Task: estimate the SevenNet-l3i5 (machine-learned potential) result for YLu2Cu3 [P4/mmm].
Answer: lowest optical phonon at the zone centre (negative if imaginary) 44.69 cm⁻¹

Task: estimate the PET-OMat-S (machine-learned potential) result for VCo3 [I4/mmm].
Answer: lowest optical phonon at the zone centre (negative if imaginary) 183.2 cm⁻¹

Task: estimate the PET-MAD-S 1.6 (machine-learned potential) result for AlB4N3P2 [R3m].
Answer: lowest optical phonon at the zone centre (negative if imaginary) 160.7 cm⁻¹

Task: estimate the PET-OMat-S (machine-learned potential) result for IrNi<sub>3</sub>Cu<sub>3</sub>Al [#160].
Answer: lowest optical phonon at the zone centre (negative if imaginary) 84.61 cm⁻¹

Task: estimate the PET-OMAD-S (machine-learned potential) result for Cs2Se5 [C2/m].
Answer: lowest optical phonon at the zone centre (negative if imaginary) 20.08 cm⁻¹

Q: What does r²SCAN give for UCu5 [F-43m]?
A: The lowest optical phonon at the zone centre (negative if imaginary) is 102.5 cm⁻¹.

Q: What does SevenNet-l3i5 (machine-learned potential) give for CrIr2Ni9 [P4/mmm]?
A: The lowest optical phonon at the zone centre (negative if imaginary) is 85.68 cm⁻¹.

Task: estimate the GGA-PBEsol result for Cd2Hg4S3Se3 [P3m1].
Answer: lowest optical phonon at the zone centre (negative if imaginary) 16.50 cm⁻¹

Task: estimate the r²SCAN result for Cs<sub>2</sub>PbF<sub>6</sub> [#225] (on the lattice of Cs2SnF6).
Answer: lowest optical phonon at the zone centre (negative if imaginary) 54.38 cm⁻¹, mean electronic relative permittivity 2.176, long-wavelength refractive index (mean over directions) 1.475 and birefringence (extraordinary less ordinary index) 0.000

Q: What does MACE-MPA-0 (machine-learned potential) give for KAl<sub>2</sub>TaO<sub>6</sub> [#148]?
A: The lowest optical phonon at the zone centre (negative if imaginary) is -144.3 cm⁻¹.

Task: estimate the DFT-LDA result for A15 V3Ge [Pm-3n].
Answer: lowest optical phonon at the zone centre (negative if imaginary) 115.7 cm⁻¹

Q: What does r²SCAN give for cubic tantalum carbide (+0.8% biaxial strain in the (001) plane)?
A: The lowest optical phonon at the zone centre (negative if imaginary) is 507.8 cm⁻¹.

Q: What does PET-OMat-S (machine-learned potential) give for CaNi<sub>2</sub>Pd<sub>2</sub>Al<sub>6</sub> [#38]?
A: The lowest optical phonon at the zone centre (negative if imaginary) is 93.25 cm⁻¹.

Task: estimate the HSE result for FeCo<sub>2</sub>Pb [#225].
Answer: lowest optical phonon at the zone centre (negative if imaginary) 123.9 cm⁻¹

Task: estimate the GGA-PBEsol result for stishovite (silica).
Answer: lowest optical phonon at the zone centre (negative if imaginary) 216.7 cm⁻¹, mean electronic relative permittivity 3.466, long-wavelength refractive index (mean over directions) 1.862 and birefringence (extraordinary less ordinary index) 0.048
In the lab, it shows a refractive index of 1.8 (stishovite) and a size of the birefringence of 0.027 (stishovite, at 589 nm). In the lab, SiO2 (α-quartz, P3121) shows an electronic permittivity of 2.4.

Q: What does SevenNet-0 (machine-learned potential) give for NaGaHfTe4 [Cm, #8]?
A: The lowest optical phonon at the zone centre (negative if imaginary) is 37.28 cm⁻¹.

Q: What does SevenNet-l3i5 (machine-learned potential) give for SrAl<sub>2</sub>SnO<sub>6</sub> [#155]?
A: The lowest optical phonon at the zone centre (negative if imaginary) is -215.0 cm⁻¹.

Task: estimate the MACE-MPA-0 (machine-learned potential) result for TaCu<sub>6</sub>Ni<sub>2</sub> [#12].
Answer: lowest optical phonon at the zone centre (negative if imaginary) 79.87 cm⁻¹

Task: estimate the PET-MAD-S 1.6+D3(BJ) (machine-learned potential) result for HgZn3S3Te [P3m1].
Answer: lowest optical phonon at the zone centre (negative if imaginary) 29.50 cm⁻¹

Q: What does EAM (force field) give for FeCo2Pt4Ni [P2/m]?
A: The lowest optical phonon at the zone centre (negative if imaginary) is 46.62 cm⁻¹.

Task: estimate the PET-OMat-S (machine-learned potential) result for AuCuAgSn [#40].
Answer: lowest optical phonon at the zone centre (negative if imaginary) 40.98 cm⁻¹

Task: estimate the PET-OMat-S (machine-learned potential) result for Ru<sub>7</sub>Co<sub>3</sub> [#187].
Answer: lowest optical phonon at the zone centre (negative if imaginary) 52.26 cm⁻¹

Task: estimate the PET-OMat-S (machine-learned potential) result for ordered HgS<sub>0.25</sub>Te<sub>0.75</sub> [#156].
Answer: lowest optical phonon at the zone centre (negative if imaginary) 17.58 cm⁻¹

Q: What does PET-OMat-S (machine-learned potential) give for ScGa3C3 [P63/mmc]?
A: The lowest optical phonon at the zone centre (negative if imaginary) is 71.04 cm⁻¹.

Q: What does PET-OMat-S+D3(BJ) (machine-learned potential) give for C<sub>10</sub>H<sub>2</sub>Cl<sub>2</sub>O<sub>2</sub>S<sub>2</sub> [#14] (at 4 GPa)?
A: The lowest optical phonon at the zone centre (negative if imaginary) is 27.07 cm⁻¹.

Task: estimate the MACE-MPA-0 (machine-learned potential) result for V<sub>3</sub>Rh<sub>2</sub>Pt [#123].
Answer: lowest optical phonon at the zone centre (negative if imaginary) 71.57 cm⁻¹

Task: estimate the MACE-MPA-0 (machine-learned potential) result for CaPbHfNbO<sub>6</sub> [#129].
Answer: lowest optical phonon at the zone centre (negative if imaginary) -169.5 cm⁻¹

Q: What does MACE-MPA-0 (machine-learned potential) give for CsAuZnSe<sub>2</sub> [#67]?
A: The lowest optical phonon at the zone centre (negative if imaginary) is 30.55 cm⁻¹.

Q: What does r²SCAN give for MnPtCu<sub>2</sub> [#123]?
A: The lowest optical phonon at the zone centre (negative if imaginary) is 141.6 cm⁻¹.

Q: What does PET-OMAD-S (machine-learned potential) give for B1 cadmium oxide (+2.25% uniaxial strain along [001])?
A: The lowest optical phonon at the zone centre (negative if imaginary) is 201.2 cm⁻¹.

Task: estimate the PET-OMat-S (machine-learned potential) result for Sn4GaS8 [F-43m].
Answer: lowest optical phonon at the zone centre (negative if imaginary) 47.06 cm⁻¹

Task: estimate the MACE-MPA-0 (machine-learned potential) result for SnGe<sub>2</sub>SiSe<sub>8</sub> [#81].
Answer: lowest optical phonon at the zone centre (negative if imaginary) 25.07 cm⁻¹